Relaxed structures from a DFT study of these cases:
- an O vacancy with added NH near the interface of amorphous SiO2 on β-Ga2O3(-201)
- an O vacancy near the interface of amorphous SiO2 on β-Ga2O3(-201)

They can include metastable forms and reference structures, such as a clean host or a free molecule. Learned potentials proposed many of the starting structures, and made any amorphous part.

A periodic cell (Ga60HNO155Si33, charge +6), relaxed in HSE06:
250
Lattice="10.5862 0 0 0.3246 10.5813 0 0 0 27.0751" pbc="T T T"
Ga 8.079 0.544 0.297
Ga 4.15 6.801 0.342
Ga 10.38 2.85 0.54
Ga 1.829 4.751 0.627
O 9.836 1.094 0.812
O 3.566 5.151 0.938
O 5.869 7.133 0.946
O 8.128 9.362 0.874
O 9.049 6.477 0.998
O 2.099 0.34 1.193
O 1.489 3.057 1.176
Ga 6.454 8.802 1.19
O 10.821 8.856 1.218
O 7.052 1.588 1.376
O 4.184 2.357 1.425
O 6.395 4.48 1.442
O 3.098 7.988 1.374
O 5.215 10.071 1.448
O 9.215 3.794 1.576
O 0.933 5.939 1.687
Ga 4.65 4.055 2.123
Ga 0.235 0.07 2.2
Ga 5.399 1.17 2.196
Ga 7.558 3.202 2.171
Ga 9.117 8.438 2.219
Ga 6.679 6.091 2.334
Ga 3.587 9.603 2.323
Ga 2.559 2.08 2.375
Ga 1.527 7.544 2.366
Ga 9.8 5.426 2.455
O 7.292 7.988 2.956
O 9.619 10.033 3.221
O 0.874 1.485 3.306
O 5.887 2.847 3.32
O 1.792 9.301 3.285
O 3.583 0.73 3.412
O 8.075 5.326 3.441
O 10.139 7.275 3.371
O 3.138 3.618 3.466
O 5.227 5.629 3.486
O 6.402 0.147 3.654
O 8.569 2.31 3.695
O 4.591 8.568 3.655
O 0.202 4.4 3.776
O 2.386 6.544 3.778
Ga 8.122 0.585 4.048
Ga 10.313 2.671 4.092
Ga 1.947 4.803 4.12
Ga 4.12 6.886 4.141
Ga 6.272 9.048 4.145
Ga 5.765 3.065 5.043
Ga 1.693 9.41 5.138
Ga 3.546 0.957 5.222
Ga 7.924 5.179 5.24
Ga 10.081 7.286 5.204
O 3.34 9.878 5.835
O 5.208 1.5 5.927
O 7.354 3.543 5.934
O 9.57 5.656 5.934
O 1.139 7.789 5.85
O 8.055 0.623 5.984
O 10.246 2.763 6.026
O 3.982 7.034 6.047
O 8.907 8.45 6.028
O 6.166 9.117 6.025
O 0.557 10.569 6.032
O 2.413 2.124 6.096
O 1.86 4.91 6.059
O 6.788 6.293 6.202
O 4.787 4.104 6.337
Ga 8.523 2.344 6.946
Ga 6.299 0.259 6.979
Ga 0.854 1.504 7.023
Ga 10.68 4.515 6.993
Ga 2.206 6.699 6.998
Ga 7.379 7.913 7.048
Ga 4.355 8.834 7.043
Ga 9.585 9.986 6.971
Ga 2.931 3.663 7.105
Ga 5.135 5.907 7.056
Ga 5.647 3.038 7.746
O 6.937 1.817 8.019
O 9.638 1.179 8.088
O 1.244 3.328 8.135
O 9.157 3.877 8.101
O 3.453 5.454 8.09
O 0.712 6.048 8.112
O 5.58 7.553 8.097
O 2.829 8.212 8.091
O 7.741 9.615 8.079
O 5.041 10.348 8.074
O 10.543 8.983 8.319
O 1.849 0.525 8.365
O 3.997 2.683 8.419
O 8.393 6.889 8.394
O 6.243 4.652 8.576
Ga 8.05 5.143 8.644
Ga 10.149 7.276 8.775
Ga 1.666 9.419 8.835
Ga 3.567 0.956 8.872
Ga 9.417 1.389 9.916
Ga 3.197 5.642 9.892
Ga 5.361 7.75 9.903
Ga 7.542 9.777 9.891
Ga 1.095 3.442 9.967
Ga 6.031 4.697 10.454
O 9.179 10.329 10.496
O 0.475 1.847 10.604
O 2.741 4.009 10.626
O 7.819 5.236 10.647
O 4.878 6.082 10.578
O 7.038 8.095 10.616
O 4.241 8.947 10.636
O 3.342 1.154 10.733
O 2.142 6.89 10.687
O 10.008 7.3 10.684
O 1.392 9.509 10.71
O 6.062 0.267 10.862
O 10.56 4.629 10.949
O 8.238 2.493 11.071
O 5.481 3.198 11.238
Ga 8.322 7.037 11.462
Ga 10.326 9.283 11.629
Ga 3.649 2.744 11.735
Ga 0.757 6.215 11.688
Ga 2.746 8.443 11.717
Ga 6.619 1.746 11.804
Ga 9.017 4.065 11.819
Ga 4.7 10.389 11.83
Ga 1.527 0.759 11.896
O 8.804 8.622 12.521
O 10.464 0.232 12.716
O 3.012 10.075 12.659
O 2.101 2.384 12.819
O 4.847 1.521 12.855
O 8.657 5.795 12.942
O 3.717 7.346 12.945
O 0.759 7.861 12.868
O 1.628 5.257 13.056
O 5.69 9.43 13.203
O 7.55 0.795 13.279
O 9.783 3.083 13.292
Ga 7.477 9.526 13.3
O 5.859 5.619 13.418
Ga 9.294 1.321 13.534
N 5.369 4.52 13.598
Ga 1.002 3.609 13.654
H 4.748 1.437 13.809
O 4.119 4.492 13.799
Ga 5.279 7.77 13.878
Ga 3.011 6.12 14.081
O 7.156 7.64 14.242
Si 8.275 6.455 14.437
Si 0.436 7.887 14.475
O 9.611 7.24 14.927
O 0.711 9.382 14.986
O 1.519 6.831 15.152
O 0.742 4.144 15.379
O 4.43 7.267 15.406
O 9.262 0.659 15.499
O 7.829 5.29 15.503
O 7.468 2.625 15.809
Si 1.308 5.437 16.108
Si 0.473 10.521 16.106
O 2.954 5.256 16.177
O 1.159 1.19 16.258
Si 7.109 4.117 16.348
O 5.508 4.292 16.355
Si 8.016 1.243 16.491
O 3.249 2.809 16.596
O 6.858 0.196 16.846
Si 4.563 8.031 16.829
Si 3.979 4.195 16.933
O 3.649 9.379 16.874
O 6.139 8.43 17.022
O 0.419 5.913 17.307
Si 2.049 2.027 17.378
O 0.309 9.729 17.457
O 8.834 1.698 17.785
O 7.719 4.129 17.977
Si 6.602 9.672 17.972
O 4.013 7.145 18.061
O 2.869 1.048 18.322
O 1.176 3.015 18.315
Si 3.622 10.095 18.36
O 4.063 4.587 18.488
O 6.194 6.14 18.842
O 8.882 6.315 18.794
Si 10.511 6.3 18.802
O 5.217 10.054 18.765
Si 8.306 2.716 18.908
Si 0.77 9.29 18.969
O 7.82 9.37 18.984
Si 4.576 6.028 19.08
Si 7.589 5.477 19.168
O 0.457 7.735 19.177
O 2.367 9.436 19.162
O 6.936 2.208 19.529
Si 0.558 3.555 19.743
O 0.53 5.168 19.747
O 9.575 3.094 19.765
O 10.304 10.152 19.842
Si 8.78 9.724 20.278
O 7.6 4.729 20.549
O 4.122 6.23 20.577
Si 6.688 1.526 21.025
O 7.779 0.359 21.059
O 5.186 0.985 21.083
O 1.303 3.09 21.054
O 8.98 8.482 21.278
O 3.117 10.328 21.681
Si 3.96 0.819 22.135
O 7.094 2.66 22.088
Si 7.061 4.272 22.056
Si 4.215 5.656 22.114
O 5.527 4.711 22.165
O 3.363 2.287 22.348
Si 2.181 3.357 22.408
O 2.86 4.823 22.41
O 0.786 8.785 22.493
Si 9.74 8.599 22.729
Si 2.054 9.768 22.827
O 8.092 4.923 23.081
O 4.444 6.89 23.1
O 1.102 0.547 23.401
O 9.157 9.94 23.435
O 4.61 0.34 23.526
O 9.281 7.271 23.52
O 1.238 3.115 23.717
O 3.022 9.169 23.968
Si 8.218 6.182 24.104
O 6.725 6.694 24.339
Si 0.739 1.732 24.4
Si 5.197 7.162 24.526
Si 4.341 9.893 24.608
O 9.741 1.582 24.673
Si 8.893 0.178 24.819
O 5.395 8.733 24.914
O 8.765 5.687 25.528
O 7.583 0.595 25.634
O 4.284 6.513 25.664
O 9.927 9.684 25.845
O 1.417 1.507 25.887
O 3.645 0.113 25.973
O 0.253 7.208 26.247
O 1.808 9.4 26.304
Si 2.178 0.245 26.607
Si 0.382 8.764 26.62
O 0.204 4.604 26.667
Si 9.829 5.995 26.675

A periodic cell (Ga60HNO155Si33, charge +6), relaxed in HSE06:
250
Lattice="10.5862 0 0 0.3246 10.5813 0 0 0 27.0751" pbc="T T T"
Ga 8.036 0.585 0.34
Ga 4.118 6.829 0.363
Ga 10.34 2.871 0.549
Ga 1.793 4.773 0.63
O 9.796 1.119 0.843
O 3.545 5.153 0.908
O 5.861 7.152 0.905
O 8.087 9.405 0.907
O 9.002 6.486 1.005
O 1.471 3.062 1.146
O 2.072 0.37 1.203
Ga 6.412 8.835 1.218
O 10.773 8.881 1.243
O 6.982 1.65 1.384
O 3.054 8.016 1.358
O 5.173 10.114 1.444
O 4.173 2.412 1.513
O 9.15 3.833 1.531
O 6.341 4.476 1.508
O 0.876 5.99 1.644
Ga 0.181 0.09 2.245
Ga 5.391 1.168 2.287
Ga 7.552 3.206 2.253
Ga 4.562 4.153 2.281
Ga 6.663 6.159 2.348
Ga 9.072 8.494 2.276
Ga 3.55 9.624 2.333
Ga 2.462 2.089 2.412
Ga 1.477 7.58 2.381
Ga 9.749 5.451 2.474
O 7.245 8.007 2.954
O 0.823 1.519 3.322
O 1.754 9.336 3.29
O 9.577 10.066 3.265
O 3.558 0.772 3.399
O 5.805 2.932 3.413
O 3.034 3.66 3.423
O 8.018 5.309 3.415
O 5.134 5.708 3.375
O 10.088 7.292 3.378
O 6.406 0.138 3.618
O 4.571 8.58 3.622
O 8.556 2.304 3.664
O 0.168 4.398 3.713
O 2.352 6.553 3.738
Ga 8.089 0.611 4.146
Ga 10.27 2.7 4.165
Ga 1.874 4.847 4.182
Ga 4.066 6.925 4.197
Ga 6.234 9.064 4.188
Ga 3.509 0.953 5.244
Ga 5.699 3.091 5.245
Ga 10.03 7.322 5.239
Ga 1.627 9.441 5.17
Ga 7.885 5.211 5.251
O 5.182 1.429 5.849
O 1.111 7.797 5.827
O 3.297 9.87 5.809
O 7.37 3.562 5.881
O 9.55 5.665 5.888
O 0.152 0.029 6.016
O 7.984 0.719 6.033
O 10.188 2.811 6.049
O 6.709 6.388 6.029
O 3.943 7.055 6.05
O 8.846 8.511 5.989
O 6.126 9.167 6.02
O 2.369 2.138 6.076
O 4.558 4.256 6.083
O 1.762 4.934 6.054
Ga 6.218 0.349 7.035
Ga 0.794 1.556 7.024
Ga 8.423 2.445 7.034
Ga 2.98 3.697 7.041
Ga 5.15 5.817 7.032
Ga 2.162 6.705 7.018
Ga 7.323 7.926 7.031
Ga 4.331 8.809 7.027
Ga 9.507 10.024 7.006
Ga 10.619 4.564 7.055
O 3.365 5.452 8.034
O 5.57 7.577 8.017
O 7.724 9.697 8.039
O 9.603 1.227 8.078
O 1.218 3.346 8.119
O 0.646 6.093 8.129
O 2.792 8.22 8.082
O 4.981 10.348 8.056
O 6.879 1.872 8.166
O 9.089 3.933 8.156
O 1.768 0.513 8.328
O 8.353 6.862 8.319
O 10.488 8.977 8.312
O 3.978 2.658 8.378
O 6.172 4.766 8.383
Ga 3.479 0.94 8.807
Ga 5.682 3.065 8.84
Ga 7.912 5.16 8.761
Ga 1.612 9.398 8.832
Ga 10.057 7.283 8.862
Ga 3.163 5.678 9.828
Ga 5.43 7.77 9.831
Ga 9.506 1.375 9.899
Ga 1.09 3.491 9.949
Ga 7.563 9.88 9.865
O 4.845 6.102 10.357
O 7.115 8.189 10.422
O 9.216 10.353 10.487
O 0.533 1.874 10.599
O 2.759 4.03 10.578
O 4.299 8.948 10.594
O 3.345 1.129 10.675
O 7.824 5.156 10.701
O 2.118 6.901 10.685
O 1.416 9.492 10.708
O 6.066 0.409 10.788
O 9.93 7.343 10.752
O 5.576 3.272 10.857
O 10.643 4.692 10.98
O 8.412 2.411 11.267
Ga 6.009 5.111 11.311
Ga 3.617 2.729 11.591
Ga 8.15 7.144 11.622
Ga 10.322 9.222 11.614
Ga 2.821 8.428 11.67
Ga 6.642 1.822 11.836
Ga 0.8 6.243 11.79
Ga 4.793 10.365 11.771
Ga 1.575 0.731 11.905
Ga 9.082 4.213 11.866
O 6.445 6.542 12.42
O 10.493 0.234 12.65
O 8.795 8.698 12.577
O 3.102 10.07 12.62
O 4.865 1.703 12.757
O 2.161 2.403 12.803
O 3.773 7.301 12.892
O 0.765 7.836 12.918
Ga 9.265 1.486 12.987
O 8.889 5.874 13.004
O 1.865 5.282 13.132
O 5.794 9.461 13.15
O 7.565 0.849 13.283
O 9.885 3.183 13.26
O 5.521 4.428 13.33
Ga 7.565 9.586 13.544
Ga 5.498 7.674 13.612
H 4.676 1.577 13.695
Ga 1.097 3.657 13.68
N 6.467 3.741 13.657
Ga 3.058 6.365 14.262
Si 8.352 6.525 14.464
O 7.295 7.788 14.459
Si 0.443 7.927 14.526
O 0.735 9.428 14.945
O 9.684 7.222 15.065
O 7.73 5.262 15.317
O 1.539 6.919 15.255
O 4.582 7.219 15.257
O 0.671 4.214 15.366
Si 6.853 3.918 15.486
O 9.104 0.36 15.663
O 7.503 2.492 15.742
O 2.978 5.223 15.995
O 5.378 4.097 16.071
Si 1.303 5.456 16.111
Si 0.344 10.427 16.165
O 0.993 1.127 16.346
O 3.056 2.788 16.512
Si 7.981 1.152 16.56
Si 4.661 7.946 16.74
Si 3.927 4.099 16.799
O 3.695 9.257 16.82
O 6.714 0.23 16.927
O 6.201 8.377 17.021
Si 1.962 1.94 17.389
O 0.571 5.863 17.425
O 0.36 9.474 17.44
O 8.802 1.612 17.841
O 4.101 7.002 17.927
Si 6.582 9.629 17.997
O 2.919 0.961 18.2
O 7.975 4.081 18.18
O 4.106 4.488 18.34
Si 3.631 9.997 18.296
O 1.156 2.897 18.402
O 6.269 6.003 18.82
O 8.921 6.378 18.843
O 5.186 9.928 18.8
Si 10.531 6.225 18.888
Si 8.337 2.688 18.95
Si 4.667 5.902 18.973
Si 0.803 9.154 18.976
O 7.815 9.35 18.998
O 2.397 9.378 19.149
Si 7.701 5.373 19.159
O 0.575 7.61 19.336
O 6.936 2.191 19.575
Si 0.506 3.408 19.818
O 0.411 5.019 19.824
O 10.33 10.051 19.817
O 9.593 2.812 19.941
Si 8.794 9.697 20.264
O 4.164 6.091 20.478
O 7.688 4.825 20.663
Si 6.729 1.505 21.037
O 7.819 0.331 21.081
O 5.221 0.941 21.134
O 1.363 3.002 21.095
O 8.959 8.47 21.304
O 3.109 10.328 21.715
Si 4.247 5.604 22.037
Si 3.98 0.798 22.148
O 7.108 2.637 22.125
Si 7.105 4.253 22.065
O 5.56 4.689 22.212
O 3.405 2.263 22.443
Si 2.212 3.333 22.427
O 2.892 4.8 22.404
O 0.756 8.787 22.529
Si 9.706 8.594 22.739
Si 2.024 9.768 22.831
O 4.449 6.863 23.045
O 8.08 4.862 23.186
O 1.086 0.54 23.44
O 9.128 9.928 23.478
O 4.608 0.301 23.561
O 9.247 7.271 23.556
O 1.256 3.123 23.744
O 2.982 9.147 23.984
Si 8.204 6.163 24.123
Si 0.728 1.749 24.407
O 6.699 6.681 24.37
Si 5.166 7.131 24.481
Si 4.291 9.874 24.622
O 9.725 1.596 24.688
Si 8.872 0.197 24.832
O 5.339 8.697 24.926
O 8.714 5.702 25.577
O 7.562 0.634 25.658
O 4.227 6.543 25.654
O 1.396 1.52 25.902
O 9.875 9.722 25.896
O 3.607 0.088 25.995
O 10.791 7.235 26.257
O 1.754 9.418 26.315
Si 2.132 0.256 26.623
Si 0.329 8.784 26.649
O 0.181 4.619 26.661
Si 9.806 6.008 26.696

A periodic cell (Ga60HNO155Si33, charge +5, net moment 1 μB), relaxed in HSE06:
250
Lattice="10.5862 0 0 0.3246 10.5813 0 0 0 27.0751" pbc="T T T"
Ga 8.043 0.581 0.339
Ga 4.128 6.824 0.357
Ga 10.326 2.887 0.595
Ga 1.802 4.765 0.661
O 9.811 1.12 0.835
O 3.545 5.166 0.928
O 8.096 9.39 0.89
O 9.023 6.508 1.016
O 5.846 7.155 0.964
O 2.08 0.337 1.222
O 1.459 3.058 1.171
O 10.8 8.874 1.248
Ga 6.427 8.824 1.251
O 7.004 1.616 1.417
O 3.072 7.999 1.408
O 4.154 2.381 1.48
O 6.343 4.488 1.493
O 5.187 10.09 1.508
O 9.15 3.832 1.599
O 0.903 5.951 1.721
Ga 0.204 0.089 2.231
Ga 7.504 3.223 2.24
Ga 4.604 4.081 2.197
Ga 9.086 8.462 2.242
Ga 5.361 1.196 2.268
Ga 2.517 2.099 2.403
Ga 6.627 6.109 2.367
Ga 1.5 7.558 2.401
Ga 3.555 9.613 2.369
Ga 9.752 5.454 2.486
O 7.254 8.014 2.98
O 9.583 10.055 3.239
O 0.833 1.513 3.32
O 1.752 9.315 3.323
O 3.527 0.735 3.437
O 5.833 2.871 3.42
O 10.102 7.295 3.393
O 3.069 3.655 3.475
O 8.028 5.359 3.466
O 5.161 5.66 3.495
O 6.377 0.149 3.675
O 8.543 2.313 3.698
O 4.551 8.576 3.701
O 0.154 4.414 3.79
O 2.343 6.569 3.818
Ga 8.087 0.601 4.087
Ga 10.273 2.688 4.136
Ga 1.888 4.834 4.158
Ga 4.076 6.901 4.212
Ga 6.231 9.063 4.188
Ga 3.471 0.935 5.248
Ga 5.726 3.027 5.178
Ga 10.035 7.3 5.232
Ga 1.639 9.405 5.181
Ga 7.871 5.194 5.269
O 5.132 1.424 5.911
O 7.347 3.552 5.926
O 9.527 5.671 5.94
O 1.092 7.788 5.893
O 3.283 9.86 5.884
O 7.989 0.655 6.008
O 8.844 8.471 6.017
O 0.489 10.58 6.035
O 2.322 2.123 6.064
O 10.176 2.784 6.051
O 1.81 4.922 6.088
O 3.939 7.018 6.107
O 6.105 9.119 6.06
O 6.709 6.307 6.195
O 4.757 4.064 6.464
Ga 6.213 0.289 6.998
Ga 0.78 1.521 7.036
Ga 8.442 2.388 6.99
Ga 10.599 4.539 7.041
Ga 7.324 7.905 7.046
Ga 9.518 10.005 6.98
Ga 2.875 3.644 7.086
Ga 5.101 5.877 7.141
Ga 2.157 6.692 7.058
Ga 4.307 8.816 7.096
O 6.835 1.842 8.042
O 9.569 1.197 8.093
Ga 5.542 3.089 8.119
O 1.164 3.321 8.118
O 9.064 3.924 8.131
O 3.386 5.463 8.144
O 5.529 7.56 8.138
O 2.775 8.209 8.147
O 7.699 9.644 8.053
O 0.642 6.066 8.151
O 4.996 10.326 8.153
O 10.469 8.984 8.333
O 1.765 0.506 8.367
O 3.828 2.617 8.399
O 8.329 6.897 8.38
O 6.157 4.748 8.692
Ga 7.961 5.17 8.769
Ga 10.063 7.282 8.826
Ga 3.47 0.906 8.917
Ga 1.588 9.407 8.867
Ga 7.556 9.765 9.843
Ga 9.399 1.405 9.924
Ga 3.166 5.639 9.95
Ga 5.338 7.735 9.949
Ga 1.053 3.439 9.951
O 9.169 10.331 10.499
O 0.467 1.832 10.6
O 2.687 3.99 10.604
O 7.019 8.132 10.603
O 5.35 2.966 10.664
O 7.78 5.324 10.727
O 4.837 6.088 10.66
O 9.901 7.344 10.729
O 1.377 9.495 10.742
O 3.295 1.085 10.784
Ga 5.992 4.686 10.78
O 2.098 6.862 10.792
O 4.242 8.916 10.754
O 8.237 2.571 10.934
O 10.527 4.636 10.876
O 6.217 0.178 11.1
Ga 8.199 7.084 11.635
Ga 10.288 9.243 11.647
Ga 3.632 2.787 11.718
Ga 0.626 6.204 11.722
Ga 6.587 1.99 11.751
Ga 9.01 4.07 11.804
Ga 2.721 8.386 11.794
Ga 1.502 0.722 11.896
Ga 4.623 10.391 11.938
O 8.698 8.733 12.581
O 10.433 0.213 12.714
O 6.484 4.02 12.657
Ga 7.372 9.936 12.719
O 2.957 10.015 12.74
O 4.846 1.583 12.802
O 2.091 2.328 12.829
O 9.085 5.698 12.925
O 0.662 7.86 12.86
O 1.623 5.166 13.002
O 3.776 7.259 13.048
O 4.333 4.35 13.066
O 7.527 1.062 13.226
O 9.794 3.055 13.257
O 5.725 9.471 13.298
Ga 9.294 1.325 13.541
O 7.017 6.909 13.498
Ga 0.976 3.537 13.641
N 5.59 4.197 13.633
H 4.809 1.611 13.764
Ga 3.174 5.742 13.813
Ga 5.373 7.778 13.848
Si 8.318 6.277 14.285
Si 0.322 7.884 14.468
O 9.417 7.329 14.88
O 0.665 9.367 14.98
O 1.39 6.827 15.076
O 0.747 4.12 15.361
O 7.871 5.227 15.45
O 9.271 0.663 15.489
O 4.838 7.248 15.467
O 7.492 2.6 15.784
O 3.058 5.262 15.795
Si 1.349 5.462 15.964
Si 0.466 10.509 16.093
O 1.17 1.165 16.262
Si 7.123 4.083 16.301
O 5.536 4.246 16.389
Si 8.046 1.244 16.487
O 3.172 2.891 16.538
Si 3.976 4.25 16.8
Si 4.796 8.079 16.823
O 3.881 9.435 16.798
O 6.878 0.247 16.904
O 6.354 8.438 17.153
O 0.659 5.846 17.325
Si 2.06 2.03 17.362
O 0.297 9.724 17.451
O 8.878 1.699 17.775
O 7.759 4.106 17.939
O 4.113 7.262 18.044
Si 6.707 9.732 18.055
O 2.988 1.076 18.235
O 3.92 4.734 18.329
Si 3.735 10.119 18.288
O 1.181 2.947 18.356
O 8.958 6.288 18.67
Si 10.598 6.276 18.748
O 6.219 6.065 18.767
O 5.295 10.085 18.812
Si 8.329 2.711 18.89
Si 0.849 9.278 18.926
Si 4.595 6.069 19.006
O 2.45 9.452 19.042
Si 7.651 5.475 19.089
O 0.521 7.723 19.138
O 7.934 9.478 19.061
O 6.962 2.214 19.538
O 9.578 3.087 19.774
Si 0.561 3.54 19.755
O 0.534 5.154 19.754
O 10.459 10.15 19.874
Si 8.923 9.8 20.327
O 7.679 4.798 20.511
O 4.169 6.23 20.519
O 7.986 0.481 21.092
Si 6.798 1.554 21.058
O 1.28 3.098 21.088
O 5.344 0.904 21.188
O 9.053 8.547 21.323
O 3.213 10.295 21.699
Si 7.135 4.343 22.014
Si 4.031 0.823 22.144
O 7.163 2.733 22.082
O 5.598 4.769 22.122
Si 4.264 5.679 22.065
O 3.434 2.306 22.182
Si 2.245 3.358 22.376
O 2.923 4.826 22.362
O 0.844 8.791 22.542
Si 9.794 8.645 22.781
Si 2.116 9.78 22.84
O 8.161 4.991 23.046
O 4.454 6.906 23.071
O 1.156 0.583 23.347
O 9.228 9.998 23.476
O 4.555 0.475 23.625
O 9.293 7.334 23.572
O 1.382 3.112 23.738
O 3.053 9.202 24.014
Si 8.235 6.218 24.113
O 6.72 6.668 24.328
Si 0.843 1.734 24.406
Si 5.21 7.199 24.496
Si 4.379 9.921 24.644
O 9.846 1.614 24.713
O 5.481 8.778 24.795
Si 8.957 0.235 24.864
O 8.756 5.711 25.541
O 7.641 0.683 25.651
O 4.279 6.63 25.662
O 1.544 1.466 25.863
O 9.938 9.711 25.887
O 3.711 0.013 26.079
O 0.239 7.223 26.275
O 1.816 9.381 26.333
Si 2.219 0.206 26.647
O 0.171 4.622 26.701
Si 9.807 6.016 26.703
Si 0.38 8.774 26.656
